Simulation summary

According to DFT (PBEsol), RhPdCaGe2 in I-4m2, no. 119 has an electronic DOS in a window of about ±0.4 eV centered on the Fermi energy of 0.525 states/eV per atom. At the HSE06 hybrid DFT level, P substituting for N (site 1 of 3) in Mg2TiSiN4 in Pmn21 (1 in 16) shows a calculated widest gap in the density of states around E_F of 2.634 eV and a calculated energy of the lowest unoccupied state relative to the highest occupied state of 2.634 eV. According to DFT (PBEsol), oxygen on the carbon site (next to 4 Hf and 2 Nb) in NbHf3C4 in Cmmm, no. 65 (on 1 of 16 sublattice sites) has an electronic DOS in a window of about ±0.4 eV centered on the Fermi energy of 0.251 states/eV per atom. According to DFT (PBEsol), TaCaBa2O6(010) surface in C2/m, no. 12 (5.9 Å thin film) has a mean NN distance of 2.121 Å, a geometric slab thickness excluding atomic radii of 4.923 Å and a minimum interatomic distance of 1.881 Å. According to DFT (PBEsol), NiCoHf2Si4 in Pm, no. 6 has an electronic DOS in a window of about ±0.4 eV centered on the Fermi energy of 0.348 states/eV per atom. According to DFT (PBEsol), the (100) surface of B5As3Sb2 in C2 (11.7 Å film) has a calculated E_gap of 0.25 eV. According to HSE06 hybrid DFT, MgCa2S3(010) surface in Immm, no. 71 (13.8 Å thin film) has an E_vac − E_VBM of 5.57 eV. According to MEAM (force field), CoFe5Mn2 in R3m, no. 160 (remark: without LO-TO splitting) has an ω_max(Γ) of 270 cm⁻¹. According to LAK, a sheet of Ge2BiSb3Te8 in Pm, no. 6 (1 layer thick) (remark: doubtful) has a conduction band minimum below the vacuum level of 4.50 eV. At the DFT-LDA level, antimony on the silicon site (site 1 of 3) in Mg9Si5 in P63/m, no. 176 (on 1 of 10 sublattice sites) shows an electronic DOS in a window of about ±0.4 eV centered on the Fermi energy of 0.159 states/eV per atom. According to DFT (PBEsol), MoCs2OCl5(100) surface in I4mm, no. 107 (7.2 Å thin film) has a net magnetization of 0.11 μ_B/atom. At the SevenNet-l3i5 (machine-learned potential) level, PdYGe2(001) surface in Cmcm, no. 63 (4.3 Å thin film) shows a surface formation energy of 0.81 J/m².